{"formula": "Al7BN8", "sg": "Cm", "case": "vanadium atom occupying a B lattice site, an ordered alloy", "xc": "HSE06", "distance from the V atom to its nearest neighbour, N (charge +2) [Å]": 1.80, "displacement of the V atom from the lattice site (charge +2) [Å]": 0.09, "distance from the V atom to its nearest neighbour, N (charge +1) [Å]": 1.87, "displacement of the V atom from the lattice site (charge +1) [Å]": 0.13, "distance from the V atom to its nearest neighbour, N (charge 0) [Å]": 1.98, "displacement of the V atom from the lattice site (charge 0) [Å]": 0.16}